Simulation summary

With r²SCAN, we obtain for a Ru interstitial in m-hafnium dioxide (spin state with total moment 0 μB for defect charge 0 and 1 μB for defect charge -1, metastable form of the defect at charge -1) (remark: one charge is never the lowest (negative U)) a mass-weighted displacement ΔQ between the charge states (0/-1) of 4.48 amu^½ Å and a largest displacement of an atom between the charge states (0/-1) of 0.37 Å. With ωB97M-V/SMD//B3LYP-D4 with no outer waters, we obtain for the aqueous conversion of [Pb(H2PO4)(H2O)4]⁺ (roughly square pyramidal, singlet, ligand bound by 1 phosphoryl O, protonated at phosphoryl O ×2) to [Pb(H2PO4)(H2O)3]⁺ (seesaw, singlet, ligand bound by 1 phosphoryl O, protonated at phosphoryl O ×2) (balanced by liquid water; ligand, in any protonation state: phosphate) (remark: not checked against measurements) a standard Gibbs energy change at 25 °C of -5.3 kJ/mol. With rev-vdW-DF2, we obtain for an ordered monolayer of the thiol C12H26S (R-SH → RS* + ½ H2, R = dodecyl) on pristine (100) facet of Cu (molecules packed at 5.26 per nm², 2 to a cell) (remark: without the metal adatoms that real thiolates bind) a number of gauche bonds in the tails of 0 per cell, a mean number of bonds to the surface of 4 per molecule and a mean bond length from the molecule's S to the surface's Cu of 2.38 Å. With G0W0@r²SCAN + r²SCAN relaxation energies, we obtain for a Cu substitutional on Zr in zirconium oxide in P42/nmc (remark: less sure for a partly filled d or f shell; the host's gap may be too narrow; a doubtful quasiparticle; not converged with the cell's size; not checked against measurements) a transition level above valence band (-2/-3) of 4.81 eV. With harmonic transition-state theory on RPBE//rev-vdW-DF2, we obtain for the reaction chain-C6* → 2 CCC* on Al/Ir-terminated IrAl(110) (chain-C6: a chain of bare carbon atoms) a log10 of the forward rate constant in s⁻¹ (200 °C) of -7.5, a log10 of the forward rate constant in s⁻¹ (300 °C) of -4.0, a log10 of the forward rate constant in s⁻¹ (400 °C) of -1.6 and a log10 of the backward rate constant in s⁻¹ (300 °C, per site at unit coverages) of 2.3. With optB88-vdW//r²SCAN+rVV10, we obtain for the reaction O-H* + Hf(NMe2)4 → O-Hf(NMe2)3* + HNMe2 (Hf(NMe2)4 = tetrakis(dimethylamido)hafnium) at a full inhibitor layer of trimethoxy(propyl)silane (bound by Si(nPr)(OMe)3 + H* → SiC5H13O2* + CH4O; 2.0 per nm²), less one molecule per cell, on model native oxide of W: a-WO3, 4.1 OH nm⁻² (in-plane cell area 1.46 nm²) (remark: not checked against measurements; one patch of a glass that a learned potential made) a reaction energy (from the separated reactants to the adsorbed products) of -2.22 eV and a reaction energy (from the separated reactants to the separated products) of -1.56 eV. With PBEsol, we obtain for Pca2₁ Hf0.5Zr0.5O2 with 12.5% Y on cation sites, compensated by vacancies on 3.12% of O sites ((001)-oriented film at +2% biaxial strain, single Hf14Zr14Y4O62 special quasirandom structure) (remark: not checked against measurements) a lattice constant a of 5.350 Å, a lattice constant b of 5.174 Å and a lattice constant c of 5.056 Å. With harmonic transition-state theory on rev-vdW-DF2, we obtain for the fragmentation of surface-bound SiH into adsorbed H and Si atoms on the Ni-terminated (100) facet of δ-Ni2Si (Miller indices for b < a < c) (remark: this method missed its lab check on barriers; the surface itself rearranges) a log10 of the backward rate constant in s⁻¹ (300 °C, per site at unit coverages) of 11.2.